Formula, System, Functional, Remark, Result
amorphous SiO2 with 4.1 OH per nm², "reaction O-H* + SiH3Me → O-SiH2Me* + H2 (first ligand exchange), 1.45 nm² cell", transition-state theory on HSE06-D3(BJ)//r²SCAN+rVV10, r2SCAN+rVV10 missed its lab check on barriers; one patch of a glass that a learned potential made, "log10 of the reaction rate per free site (s⁻¹) from the gas phase at 1 Torr and 100 °C -12.0; log10 of the reaction rate per free site (s⁻¹) from the gas phase at 1 Torr and 200 °C -9.2; log10 of the reaction rate per free site (s⁻¹) from the gas phase at 1 Torr and 300 °C -7.4; log10 of the reaction rate per free site (s⁻¹) from the gas phase at 1 Torr and 400 °C -6.1; base-10 log of the elementary-step rate constant, in s⁻¹, from the adsorbed initial state at 100 °C -9.1; base-10 log of the elementary-step rate constant, in s⁻¹, from the adsorbed initial state at 200 °C -4.9"
H-terminated Si(111) (one H per surface Si atom), "etch step (*Si)3Si• + HCl(g) → (*Si)3SiCl + H(g) (the dangling bond taking Cl from HCl), A_cell = 1.15 nm²", transition-state theory on rev-vdW-DF2//r²SCAN+rVV10, r2SCAN+rVV10 missed its lab check on barriers; semilocal DFT tends to lower or remove radicals' barriers, log10 of the reaction rate per free site in s⁻¹ from the gas phase at 1 Torr and 25 °C -2.5; log10 of the reaction rate per free site in s⁻¹ from the gas phase at 1 Torr and 250 °C 0.2; log10 of the reaction rate per free site in s⁻¹ from the gas phase at 1 Torr and 600 °C 1.9; log base 10 of the per-second reaction rate constant of the adsorbed species at 25 °C 3.1; log base 10 of the per-second reaction rate constant of the adsorbed species at 250 °C 7.3